First-principles data

- wurtzite GaN (P6_3mc, #186), complex of a substitutional fluorine impurity at the nitrogen site and a gallium monovacancy, charge 0, spin 1/2, about C1 symmetry, nucleus: N with 4 Ga at 1.94 to 1.96 Å, 2.98 Å from the atom with the most spin: DD-PBE0 on HSE06 geometries a_iso(¹⁴N) 4.21 MHz, b(¹⁴N) in A∥ = a + 2b 2.00 MHz, ¹⁴N nuclear quadrupole coupling constant 0.07 MHz, spin density integrated over the atom's Voronoi cell 0.035 electrons
- beta-Si3N4, substitutional manganese impurity at the silicon site, charge -2, spin 5/2, about Cs symmetry, nucleus: N with 2 Si at 1.64 Å and 1 Mn at 1.99 Å, 1.99 Å from the atom with the most spin: r²SCAN on HSE06 geometries (remark: in a test radical the isotropic part was over 25% off the all-electron value) a_iso(¹⁴N) 1.93 MHz, b(¹⁴N) in A∥ = a + 2b 0.49 MHz